DFT results

r2SCAN run on Tb3Tl5 (Cmcm) finished: formation energy = -0.43 eV/atom
r2SCAN run on Gd2S3-type yttrium(III) oxide finished: formation energy = -3.77 eV/atom [expt.: Y2O3 (Ia-3): formation enthalpy = -1905.3 kJ/mol (298 K)]
r²SCAN+rVV10 run on TlCdVO4 (P21/m) finished: formation energy = -1.85 eV/atom
r2SCAN run on Y3Ir2 (R-3c) finished: formation energy = -0.73 eV/atom
r2SCAN run on Ta4GaC2P (P-6m2) finished: formation energy = -0.70 eV/atom
r²SCAN+rVV10 run on Ni5GeS2 (I4/mmm) finished: formation energy = -0.38 eV/atom
r²SCAN+U run on triplite lithium copper fluorosulfate finished: formation energy = -1.79 eV/atom
r2SCAN run on TaMnB3 (Cmcm) finished: formation energy = -0.63 eV/atom
r2SCAN run on YMg2Si2 (P4/mmm) finished: formation energy = -0.43 eV/atom
r2SCAN run on ScAu6Si2 (P4/mmm) finished: formation energy = -0.25 eV/atom
r2SCAN run on Ba2Cu2Sn (C2/c) finished: formation energy = -0.29 eV/atom
r2SCAN run on Hf2PtGe2 (C2/m) finished: formation energy = -0.81 eV/atom
r²SCAN+rVV10 run on CdGa2I2Br2 (C2/m) finished: formation energy = -0.57 eV/atom
r2SCAN run on NiPd9Sn2 (P4/mmm) finished: formation energy = -0.30 eV/atom
r2SCAN run on Hf2Ni5Ir (Pbam) finished: formation energy = -0.55 eV/atom
r2SCAN run on La4FeOS6 (P63mc) finished: formation energy = -2.36 eV/atom